Within GFN1-xTB (tight binding), B4P3N (space group P-43m, #215) is found to have a hole mass (harmonic mean over directions) of 0.313 m_e, a shear modulus (Hill average) of 159.8 GPa, a Young's modulus (Hill average) of 376.8 GPa, a highest zone-centre vibration of the computed cell of 831.2 cm⁻¹ and an energy of mixing from BN and BP in the F-43m structure of 303.8 meV/atom.

Within GGA-PBEsol, WZrN2O2 (space group Pc, #7) (remark: doubtful) is found to have a hole mass (harmonic mean over directions) of 1.424 m_e.

In2TeSe (space group C2/m, #12) was studied in DFT-LDA, where its hole mass (harmonic mean over directions) equals 0.247 m_e.

Within SCAN, InAl2Sc3N6 (space group Cm, #8) is found to have a hole mass (harmonic mean over directions) of 0.441 m_e.

A 2D sheet of BiSbTe3 (space group R3m, #160) (layer count 1) was studied in SCAN, where its hole mass (harmonic mean over directions) equals 0.343 m_e.

Within PW91, Ga3AlB2P6 (space group Pm, #6) is found to have a hole mass (harmonic mean over directions) of 0.254 m_e.

Within DFT-LDA, a sheet of 3R-MoS2 (space group R3m) (2 layers) is found to have a hole mass (harmonic mean over directions) of 0.978 m_e.

Within rev-vdW-DF2, a 2D sheet of Sn2S3Se (space group Cm, #8) (2-layer slab) is found to have a hole mass (harmonic mean over directions) of 0.467 m_e.

Within optB88-vdW, Sn6Ge2SSe5Te2 (space group Pm, #6) is found to have a hole mass (harmonic mean over directions) of 0.540 m_e and an energy of mixing from Ge8SSe5Te2 and Sn8SSe5Te2 in the Pm structure of 16.24 meV/atom.

Mo3WTe3S2Se3 (space group Pm, #6) was studied in r2SCAN+rVV10, where its hole mass (harmonic mean over directions) equals 1.123 m_e and its energy of mixing from WMo3S5Se3 and WMo3Te5Se3 in the Pm structure equals 17.67 meV/atom.

Within r²SCAN, ZnMgGe2O6 (space group R3, #146) is found to have a hole mass (harmonic mean over directions) of 2.193 m_e.

Within MS2, GaAlAg2Te4 (space group I-4, #82) is found to have a hole mass (harmonic mean over directions) of 0.217 m_e.

Within GGA-PBE, GaLuO3 (space group R3c) (remark: doubtful) is found to have a hole mass (harmonic mean over directions) of 6.364 m_e.

Within GGA-PBEsol, AlInO3 (space group R3c, #161) is found to have a hole mass (harmonic mean over directions) of 2.684 m_e.

Sc5InN6 (space group C2/m) was studied in rSCAN, where its hole mass (harmonic mean over directions) equals 0.413 m_e.

Within GGA-PBE, GaAl2Li3O6 (space group C2/m, #12) is found to have a hole mass (harmonic mean over directions) of 1.401 m_e and an energy of mixing from LiAlO2 and LiGaO2 in the R-3m structure of 8.068 meV/atom.

AlCr3O4Cl4 (space group Amm2, #38) was studied in DFT-LDA, where its hole mass (harmonic mean over directions) equals 0.875 m_e and its largest spin moment on one atom equals 3.054 μB.

Within WC, AlGaInP3 (space group P3m1, #156) is found to have a hole mass (harmonic mean over directions) of 0.236 m_e.

Al3ScYN5 (space group Cm, #8) was studied in GGA-PBEsol, where its hole mass (harmonic mean over directions) equals 0.577 m_e.

Al7GaTe4Se4 (space group R3m) was studied in PBE+D3(BJ), where its hole mass (harmonic mean over directions) equals 0.311 m_e and its energy of mixing from Al2TeSe and Ga2TeSe in the R3m structure equals 3.418 meV/atom.

Within GGA-PBEsol, GaAlIn2O6 (space group Cm, #8) (remark: doubtful) is found to have a hole mass (harmonic mean over directions) of 4.481 m_e.

A sheet of β-GaS (space group P63/mmc) (3 layers) was studied in PBE+D3, where its hole mass (harmonic mean over directions) equals 5.538 m_e.

WMo3O8 (space group P-6m2, #187) was studied in PBE+D3(BJ), where its hole mass (harmonic mean over directions) equals 0.556 m_e.

Within GGA-PBEsol, Sc2AlBiO6 (space group R3) is found to have a hole mass (harmonic mean over directions) of 1.775 m_e, a shear modulus (Hill average) of 77.07 GPa, a Young's modulus (Hill average) of 199.7 GPa, an elastic constant C11 of 302.3 GPa, an elastic constant C12 of 146.4 GPa and an elastic constant C13 of 96.09 GPa.

AlGaI6O18 (space group P3) was studied in GGA-PBEsol (remark: doubtful), where its hole mass (harmonic mean over directions) equals 4.635 m_e.

Cd10SeSTe8 (space group Pm, #6) was studied in GGA-PBE (remark: doubtful: it relaxed to a cell whose proportions differ from the given one's by over 8%), where its hole mass (harmonic mean over directions) equals 0.130 m_e and its energy of mixing from Cd5STe4 and Cd5SeTe4 in the Cm structure equals -0.416 meV/atom.

Within PBE+D3(BJ), a 2D sheet of In2SeS (space group P3m1, #156) (3-layer slab) is found to have a hole mass (harmonic mean over directions) of 2.131 m_e.

Within PBE+D3(BJ), Hg3CdI5Br3 (space group Pmm2, #25) (remark: doubtful) is found to have a hole mass (harmonic mean over directions) of 0.548 m_e.

Within GGA-PBE, Fe4SbAs3S4 (space group P1) (remark: doubtful) is found to have a hole mass (harmonic mean over directions) of 1.553 m_e.

ZnMgSe2 (space group P3m1, #156) was studied in GLLB-SC, where its hole mass (harmonic mean over directions) equals 0.422 m_e.

Cd3WN4 (space group Pmn21) was studied in r²SCAN (remark: doubtful), where its hole mass (harmonic mean over directions) equals 1.315 m_e.

Within r²SCAN, LuScGe2O7 (space group C2) (remark: doubtful) is found to have a hole mass (harmonic mean over directions) of 2.470 m_e.